Simulation summary

Crystal, Case, Theory, Remark, E_ads of the unreacted molecule (negative = bound) [eV], "Reaction energy for the lowest-energy site found, between separated reactants and separated products [eV]"
α-cristobalite SiO2(101) surface with a single-silanol density of 4.9 nm⁻², "reaction O-MoCl4* + H2O2 → O-MoCl3(OOH)* + HCl (co-reactant's ligand exchange; following O-H* + MoCl5 → O-MoCl4* + HCl; the grafted Mo is bonded to one O of the surface), 1.63 nm² surface cell", r²SCAN+rVV10, not checked against measurements, -1.15, -0.43